DFT results

Q: What does PBEsol on r²SCAN geometries give for dissolved Pd in WSi2 in I4/mmm (rich limits set by the pure elements or spontaneous vacancies, ignoring other compounds) (remark: not checked against measurements; may not be converged with the cell's size; this route is in doubt)?
A: The activation energy for interstitial diffusion at equilibrium under W-rich conditions, referenced to the most stable site is 6.40 eV and the activation energy for interstitial diffusion at equilibrium under Si-rich conditions, referenced to the most stable site is 7.12 eV.

Q: What does RPBE on r²SCAN geometries give for dissolved Si in IrO2 in P42/mnm (rich limits set by the pure elements or spontaneous vacancies, ignoring other compounds) (remark: not checked against measurements)?
A: The activation energy for interstitial diffusion at equilibrium under Ir-rich conditions, referenced to the most stable site is 5.95 eV and the activation energy for interstitial diffusion at equilibrium under O-rich conditions, referenced to the most stable site is 7.77 eV.

Task: estimate the RPBE on r²SCAN geometries result for Li in solid solution in Si2Ti in Cmcm (Δμi ≤ 0 and vacancy E_f ≥ 0 as the only bounds on the rich limits, no limits from other compounds) (remark: not checked against measurements).
Answer: activation energy for interstitial diffusion at equilibrium under Ti-rich conditions, referenced to the most stable site 4.59 eV and activation energy for interstitial diffusion at equilibrium under Si-rich conditions, referenced to the most stable site 3.90 eV

Q: What does DFT (r2SCAN) give for Ir in solid solution in N5Ta4 in I4/m (Δμi ≤ 0 and vacancy E_f ≥ 0 as the only bounds on the rich limits, no limits from other compounds) (remark: not checked against measurements)?
A: The activation energy for interstitial diffusion at equilibrium under Ta-rich conditions, referenced to the most stable site is 6.79 eV and the activation energy for interstitial diffusion at equilibrium under N-rich conditions, referenced to the most stable site is 5.28 eV.

Task: estimate the RPBE on r²SCAN geometries result for dissolved Al in NiSi2 in Fm-3m (rich limits set by the pure elements or spontaneous vacancies, ignoring other compounds) (remark: not checked against measurements).
Answer: activation energy for interstitial diffusion at equilibrium under Ni-rich conditions, referenced to the most stable site 5.41 eV and activation energy for interstitial diffusion at equilibrium under Si-rich conditions, referenced to the most stable site 4.94 eV

Q: What does DFT (r2SCAN) give for dissolved Ga in NbN in P-6m2 (rich limits set by the pure elements or spontaneous vacancies, ignoring other compounds) (remark: not checked against measurements)?
A: The activation energy for interstitial diffusion at equilibrium under Nb-rich conditions, referenced to the most stable site is 7.60 eV and the activation energy for interstitial diffusion at equilibrium under N-rich conditions, referenced to the most stable site is 10.25 eV.

Q: What does DFT (r2SCAN) give for Li in solid solution in CZr in Fm-3m (Δμi ≤ 0 and vacancy E_f ≥ 0 as the only bounds on the rich limits, no limits from other compounds) (remark: not checked against measurements)?
A: The activation energy for interstitial diffusion at equilibrium under Zr-rich conditions, referenced to the most stable site is 1.45 eV and the activation energy for interstitial diffusion at equilibrium under C-rich conditions, referenced to the most stable site is 1.45 eV.

Q: What does DFT (r2SCAN) give for dissolved Sn in Mo3Si in Pm-3n (rich limits set by the pure elements or spontaneous vacancies, ignoring other compounds) (remark: not checked against measurements)?
A: The activation energy for interstitial diffusion at equilibrium under Mo-rich conditions, referenced to the most stable site is 10.51 eV and the activation energy for interstitial diffusion at equilibrium under Si-rich conditions, referenced to the most stable site is 9.18 eV.

Q: What does RPBE on r²SCAN geometries give for Ga in solid solution in N3Nb4 in I4/mmm (Δμi ≤ 0 and vacancy E_f ≥ 0 as the only bounds on the rich limits, no limits from other compounds) (remark: not checked against measurements)?
A: The activation energy for interstitial diffusion at equilibrium under Nb-rich conditions, referenced to the most stable site is 4.76 eV and the activation energy for interstitial diffusion at equilibrium under N-rich conditions, referenced to the most stable site is 6.13 eV.

Q: What does RPBE on r²SCAN geometries give for Cu in solid solution in Ni2Si in Pnma (Δμi ≤ 0 and vacancy E_f ≥ 0 as the only bounds on the rich limits, no limits from other compounds) (remark: not checked against measurements)?
A: The activation energy for interstitial diffusion at equilibrium under Ni-rich conditions, referenced to the most stable site is 4.03 eV and the activation energy for interstitial diffusion at equilibrium under Si-rich conditions, referenced to the most stable site is 3.75 eV.

Task: estimate the optB86b-vdW on r²SCAN geometries result for dissolved V in CoSi2 in Fm-3m (rich limits set by the pure elements or spontaneous vacancies, ignoring other compounds) (remark: not checked against measurements).
Answer: activation energy for interstitial diffusion at equilibrium under Co-rich conditions, referenced to the most stable site 3.20 eV and activation energy for interstitial diffusion at equilibrium under Si-rich conditions, referenced to the most stable site 3.20 eV

Q: What does DFT (r2SCAN) give for Nb in solid solution in NV in P-6m2 (Δμi ≤ 0 and vacancy E_f ≥ 0 as the only bounds on the rich limits, no limits from other compounds) (remark: not checked against measurements)?
A: The activation energy for interstitial diffusion at equilibrium under V-rich conditions, referenced to the most stable site is 12.25 eV and the activation energy for interstitial diffusion at equilibrium under N-rich conditions, referenced to the most stable site is 14.96 eV.

Q: What does DFT (r2SCAN) give for dissolved Be in Zr in P63/mmc (remark: this method missed its lab check)?
A: The equilibrium activation enthalpy of interstitial diffusion, with its most stable site as the zero of energy is 1.30 eV.

Task: estimate the PBEsol on r²SCAN geometries result for Zn in solid solution in SiTi in Pnma (Δμi ≤ 0 and vacancy E_f ≥ 0 as the only bounds on the rich limits, no limits from other compounds) (remark: not checked against measurements).
Answer: activation energy for interstitial diffusion at equilibrium under Ti-rich conditions, referenced to the most stable site 6.17 eV and activation energy for interstitial diffusion at equilibrium under Si-rich conditions, referenced to the most stable site 4.46 eV

Task: estimate the optB86b-vdW on r²SCAN geometries result for Cr in solid solution in NTi in Fm-3m (Δμi ≤ 0 and vacancy E_f ≥ 0 as the only bounds on the rich limits, no limits from other compounds) (remark: not checked against measurements).
Answer: activation energy for interstitial diffusion at equilibrium under Ti-rich conditions, referenced to the most stable site 6.08 eV and activation energy for interstitial diffusion at equilibrium under N-rich conditions, referenced to the most stable site 8.59 eV

Task: estimate the DFT (r2SCAN) result for Rh in solid solution in RuSi in Pm-3m (Δμi ≤ 0 and vacancy E_f ≥ 0 as the only bounds on the rich limits, no limits from other compounds) (remark: not checked against measurements).
Answer: activation energy for interstitial diffusion at equilibrium under Ru-rich conditions, referenced to the most stable site 8.30 eV and activation energy for interstitial diffusion at equilibrium under Si-rich conditions, referenced to the most stable site 8.57 eV

Task: estimate the RPBE on r²SCAN geometries result for Mn in solid solution in MoSi2 in I4/mmm (Δμi ≤ 0 and vacancy E_f ≥ 0 as the only bounds on the rich limits, no limits from other compounds) (remark: not checked against measurements; may not be converged with the cell's size; this route is in doubt).
Answer: activation energy for interstitial diffusion at equilibrium under Mo-rich conditions, referenced to the most stable site 5.46 eV and activation energy for interstitial diffusion at equilibrium under Si-rich conditions, referenced to the most stable site 6.78 eV

Task: estimate the optB86b-vdW on r²SCAN geometries result for K in solid solution in NW in Pm-3m (Δμi ≤ 0 and vacancy E_f ≥ 0 as the only bounds on the rich limits, no limits from other compounds) (remark: not checked against measurements).
Answer: activation energy for interstitial diffusion at equilibrium under W-rich conditions, referenced to the most stable site 3.93 eV and activation energy for interstitial diffusion at equilibrium under N-rich conditions, referenced to the most stable site 3.93 eV

Q: What does optB86b-vdW on r²SCAN geometries give for dissolved Pt in TaN in P-6m2 (rich limits set by the pure elements or spontaneous vacancies, ignoring other compounds) (remark: not checked against measurements; this route is in doubt)?
A: The activation energy for interstitial diffusion at equilibrium under Ta-rich conditions, referenced to the most stable site is 10.01 eV and the activation energy for interstitial diffusion at equilibrium under N-rich conditions, referenced to the most stable site is 12.67 eV.

Task: estimate the RPBE on r²SCAN geometries result for Ir in solid solution in RhSi in Pnma (Δμi ≤ 0 and vacancy E_f ≥ 0 as the only bounds on the rich limits, no limits from other compounds) (remark: not checked against measurements).
Answer: activation energy for interstitial diffusion at equilibrium under Rh-rich conditions, referenced to the most stable site 3.69 eV and activation energy for interstitial diffusion at equilibrium under Si-rich conditions, referenced to the most stable site 5.27 eV

Task: estimate the PBEsol on r²SCAN geometries result for Ag in solid solution in Hf in P63/mmc (remark: the same calculation in r2SCAN missed its lab check; this route is in doubt).
Answer: equilibrium activation enthalpy of interstitial diffusion, with its most stable site as the zero of energy 3.33 eV

Q: What does PBEsol on r²SCAN geometries give for Ta in solid solution in NV2 in P-31m (Δμi ≤ 0 and vacancy E_f ≥ 0 as the only bounds on the rich limits, no limits from other compounds) (remark: not checked against measurements; this route is in doubt)?
A: The activation energy for interstitial diffusion at equilibrium under V-rich conditions, referenced to the most stable site is 6.91 eV and the activation energy for interstitial diffusion at equilibrium under N-rich conditions, referenced to the most stable site is 8.60 eV.

Q: What does PBEsol on r²SCAN geometries give for Na in solid solution in MoP in P-6m2 (Δμi ≤ 0 and vacancy E_f ≥ 0 as the only bounds on the rich limits, no limits from other compounds) (remark: not checked against measurements)?
A: The activation energy for interstitial diffusion at equilibrium under Mo-rich conditions, referenced to the most stable site is 5.63 eV and the activation energy for interstitial diffusion at equilibrium under P-rich conditions, referenced to the most stable site is 7.15 eV.

Q: What does DFT (r2SCAN) give for Pd in solid solution in CNb in Fm-3m (Δμi ≤ 0 and vacancy E_f ≥ 0 as the only bounds on the rich limits, no limits from other compounds) (remark: not checked against measurements; this route is in doubt)?
A: The activation energy for interstitial diffusion at equilibrium under Nb-rich conditions, referenced to the most stable site is 6.52 eV and the activation energy for interstitial diffusion at equilibrium under C-rich conditions, referenced to the most stable site is 6.46 eV.

Task: estimate the PBEsol on r²SCAN geometries result for dissolved V in TaSi2 in P6222 (rich limits set by the pure elements or spontaneous vacancies, ignoring other compounds) (remark: not checked against measurements).
Answer: activation energy for interstitial diffusion at equilibrium under Ta-rich conditions, referenced to the most stable site 4.97 eV and activation energy for interstitial diffusion at equilibrium under Si-rich conditions, referenced to the most stable site 6.72 eV

Task: estimate the optB86b-vdW on r²SCAN geometries result for dissolved Au in Pd2Si in P-62m (rich limits set by the pure elements or spontaneous vacancies, ignoring other compounds) (remark: not checked against measurements; this route is in doubt).
Answer: activation energy for interstitial diffusion at equilibrium under Pd-rich conditions, referenced to the most stable site 4.33 eV and activation energy for interstitial diffusion at equilibrium under Si-rich conditions, referenced to the most stable site 4.34 eV

Task: estimate the DFT (r2SCAN) result for Na in solid solution in B2Hf in P6/mmm (Δμi ≤ 0 and vacancy E_f ≥ 0 as the only bounds on the rich limits, no limits from other compounds) (remark: not checked against measurements; may not be converged with the cell's size; this route is in doubt).
Answer: activation energy for interstitial diffusion at equilibrium under Hf-rich conditions, referenced to the most stable site 9.50 eV and activation energy for interstitial diffusion at equilibrium under B-rich conditions, referenced to the most stable site 12.71 eV

Task: estimate the optB86b-vdW on r²SCAN geometries result for Ge in solid solution in MoN in Pnma (Δμi ≤ 0 and vacancy E_f ≥ 0 as the only bounds on the rich limits, no limits from other compounds) (remark: not checked against measurements; the perfect host can distort, which makes this less sure; this route is in doubt).
Answer: activation energy for interstitial diffusion at equilibrium under Mo-rich conditions, referenced to the most stable site 6.53 eV and activation energy for interstitial diffusion at equilibrium under N-rich conditions, referenced to the most stable site 7.61 eV

Q: What does DFT (r2SCAN) give for Ga in solid solution in CMo2 in Pbcn (Δμi ≤ 0 and vacancy E_f ≥ 0 as the only bounds on the rich limits, no limits from other compounds) (remark: not checked against measurements)?
A: The activation energy for interstitial diffusion at equilibrium under Mo-rich conditions, referenced to the most stable site is 4.17 eV and the activation energy for interstitial diffusion at equilibrium under C-rich conditions, referenced to the most stable site is 4.42 eV.

Q: What does RPBE on r²SCAN geometries give for In in solid solution in CMo in P-6m2 (Δμi ≤ 0 and vacancy E_f ≥ 0 as the only bounds on the rich limits, no limits from other compounds) (remark: not checked against measurements)?
A: The activation energy for interstitial diffusion at equilibrium under Mo-rich conditions, referenced to the most stable site is 8.85 eV and the activation energy for interstitial diffusion at equilibrium under C-rich conditions, referenced to the most stable site is 9.22 eV.

Task: estimate the DFT (r2SCAN) result for Re in solid solution in Si2Zr in Cmcm (Δμi ≤ 0 and vacancy E_f ≥ 0 as the only bounds on the rich limits, no limits from other compounds) (remark: not checked against measurements).
Answer: activation energy for interstitial diffusion at equilibrium under Zr-rich conditions, referenced to the most stable site 3.85 eV and activation energy for interstitial diffusion at equilibrium under Si-rich conditions, referenced to the most stable site 3.85 eV

Task: estimate the PBEsol on r²SCAN geometries result for Ti in solid solution in Ni3Si in Pm-3m (Δμi ≤ 0 and vacancy E_f ≥ 0 as the only bounds on the rich limits, no limits from other compounds) (remark: not checked against measurements).
Answer: activation energy for interstitial diffusion at equilibrium under Ni-rich conditions, referenced to the most stable site 6.44 eV and activation energy for interstitial diffusion at equilibrium under Si-rich conditions, referenced to the most stable site 5.36 eV